{"formula": "ZrCo3B2", "sg": "R-3m", "case": "DFT-r2SCAN optimised crystal structure", "xc": "LAK + Boltzmann transport with a constant mean free path", "remark": "not checked against measurements", "transverse orbital magnetoresistance Δρ/ρ (averaged over three axes, with field times mean free path at 100 T nm) [%]": 1.5, "transverse orbital magnetoresistance Δρ/ρ (averaged over three axes, with field times mean free path at 1000 T nm) [%]": 33, "longitudinal orbital magnetoresistance Δρ/ρ (averaged over three axes, with field times mean free path at 100 T nm) [%]": 0.76, "longitudinal orbital magnetoresistance Δρ/ρ (averaged over three axes, with field times mean free path at 1000 T nm) [%]": 12}
{"formula": "Pt2Al", "sg": "Pmma", "case": "r²SCAN geometry, b < c < a setting", "xc": "PBEsol + Boltzmann transport with a constant mean free path", "remark": "not checked against measurements", "transverse orbital magnetoresistance Δρ/ρ (averaged over three axes, with field times mean free path at 100 T nm) [%]": 3.2, "transverse orbital magnetoresistance Δρ/ρ (averaged over three axes, with field times mean free path at 1000 T nm) [%]": 97, "longitudinal orbital magnetoresistance Δρ/ρ (averaged over three axes, with field times mean free path at 100 T nm) [%]": 1.1, "longitudinal orbital magnetoresistance Δρ/ρ (averaged over three axes, with field times mean free path at 1000 T nm) [%]": 16}
{"formula": "skutterudite LaRu4P12", "case": "DFT-r2SCAN optimised crystal structure", "xc": "LAK + Boltzmann transport with a constant mean free path", "remark": "not checked against measurements", "transverse orbital magnetoresistance Δρ/ρ (averaged over three axes, with field times mean free path at 100 T nm) [%]": 0.75, "transverse orbital magnetoresistance Δρ/ρ (averaged over three axes, with field times mean free path at 1000 T nm) [%]": 26, "longitudinal orbital magnetoresistance Δρ/ρ (averaged over three axes, with field times mean free path at 100 T nm) [%]": 0.45, "longitudinal orbital magnetoresistance Δρ/ρ (averaged over three axes, with field times mean free path at 1000 T nm) [%]": 15}
{"formula": "michenerite (BiPdTe)", "case": "DFT-r2SCAN optimised crystal structure", "xc": "r2SCAN + spin-orbit coupling + Boltzmann transport with a constant mean free path", "remark": "not checked against measurements; without dispersion, so weakly bound layers or chains may lie too far apart", "transverse orbital magnetoresistance Δρ/ρ (averaged over three axes, with field times mean free path at 100 T nm) [%]": 2.0, "transverse orbital magnetoresistance Δρ/ρ (averaged over three axes, with field times mean free path at 1000 T nm) [%]": 63, "longitudinal orbital magnetoresistance Δρ/ρ (averaged over three axes, with field times mean free path at 100 T nm) [%]": 1.0, "longitudinal orbital magnetoresistance Δρ/ρ (averaged over three axes, with field times mean free path at 1000 T nm) [%]": 25}